- monoclinic Hf3S3Se2Te (space group No. 8), 2D sheet, 2L: HSE06+D3 (remark: doubtful) E_vac − E_VBM 5.4 eV
- orthorhombic MgLaRhSi2 (space group No. 22): MS-PBEl cell volume per atom 19 A^3/atom
- monoclinic HfZrTiN2 (space group No. 8): r2SCAN-L (remark: doubtful: it includes the strain energy of another functional's geometry) mixing energy relative to Zr2TiN2 and Hf2TiN2 in the C2/m structure 2.048 meV/atom
- Cu2InGaSe4 (space group I-4): PET-MAD-S 1.6 (machine-learned potential) bulk modulus K 26 GPa
- tetragonal PoGa2Se4 (101) (space group No. 87), 9.7-Å-thick slab: revTPSS (remark: doubtful: it includes the strain energy of another functional's geometry) specific surface energy 0.3 J m⁻²
- zinc-blende MgSe, point defect Re_Mg, site fraction 1/27: DFT (PBEsol) a-axis length 5.930 Å, mean dopant-site bond length (CN = 4) 2.435 Å, lattice volume change on a per-atom basis -0.357 %
- rhombohedral YBr3 (space group No. 148), 2D sheet, 3L: DFT-LDA E_vac − E_CBM 3.8 eV
- tetragonal ScCu5Sn2 (space group No. 123): DFT (PBEsol) electronic DOS in a window of about ±0.4 eV centered on the Fermi energy 0.334 states/eV per atom
- CuP4, slab cut parallel to the (010) plane, thickness ≈ 7 Å, Sb substituted for the outermost P: BEEF-vdW work function φ 4.5 eV
- tetragonal Pd8In2Bi (space group No. 123), point defect Bi_i[0], 33 atoms per supercell, pure elements as reference: hybrid DFT (HSE06) (remark: doubtful: it includes the strain energy of another functional's geometry) E_form 1.4 eV
- rhombohedral Mg2InN (space group No. 166), point defect Mg_In[0], cell size N_atoms = 28: HISS electronic DOS in a window of about ±0.4 eV centered on the Fermi energy 0.195 states/eV per atom
- monoclinic Sr2Cu2BiSb (space group No. 12): DFT (PBEsol) electronic DOS in a window of about ±0.4 eV centered on the Fermi energy 0.256 states/eV per atom, shear modulus (VRH average) 33.27 GPa, VRH Young's modulus 81.84 GPa, maximum zone-centre phonon frequency ω_max of the modelled cell 191.7 1/cm, mixing energy relative to SrCuBi and SrCuSb in the P63/mmc structure 1.218 meV/atom, ν (Hill average) 0.230
- TlSbF6 (space group C2/m), (100) surface, 7.6 Å film: DFT (PBEsol) mean nearest-neighbour distance 2.012 Å, z_max − z_min of the slab's atomic positions 7.215 Å, min. internuclear distance 1.879 Å
- tetragonal V3Te2 (space group No. 139): r2SCAN+D3(BJ) a-axis length 3.270 Å, c 17.70 Å
- ScPoBr (space group Pmmn), sheet, 1 layer: HSEsol calculated direct band gap 1.109 eV
- inverse Heusler Mn2CoGe, point defect Fe_Ge, site fraction 1/8: DFT (PBEsol) (remark: doubtful) M_tot per cell 27.99 μB, maximum spin magnetic moment on a single atom 2.895 μB